First-principles data

Calculations on a (010) slab of Nb<sub>3</sub>Pd (slab thickness ca. 9 Å, Miller indices {110} referred to the underlying cubic lattice) with rev-vdW-DF2 yield a vacuum work function of 4.72 eV.
With optPBE-vdW, we obtain for the (001) surface of BaTiO3 [C2/m] (12.1 Å film) a calculated bandgap of 3.51 eV. As measured, bulk BaTiO3 (P4mm) has a band gap of 3.4 eV (bulk).
Calculations on Sr4Au2N [I4/mmm] with MS1 (remark: doubtful: it includes the strain energy of another functional's geometry) yield an enthalpy of formation of -0.59 eV per atom.
Calculations on CaPtGa2 [Cmcm] with PET-OMAD-S (machine-learned potential) yield an enthalpy of formation of -0.80 eV per atom.